* tetragonal CsPb₂F₅ (I4/mmm), (100) slab, 9.4 Å slab: DFT-HSE06 (remark: doubtful: the cells may differ in a second way, such as a distortion that only some of them made, so their differences needn't come from the stated change) calculated energy band gap 5.49 eV
* tetragonal Fe₃CoNi (P4mm), (110) slab, 3.5 Å slab: DFT-HSE06 calculated energy band gap 0.00 eV
* tetragonal Ni₃Sb (I4/mmm), (100) slab, 7.3 Å slab: DFT-PBEsol calculated energy band gap 0.00 eV
* rhombohedral Zr₄CuC₂N (R-3m), (11-20) slab, 6.6 Å slab: DFT-HSE06 calculated energy band gap 0.00 eV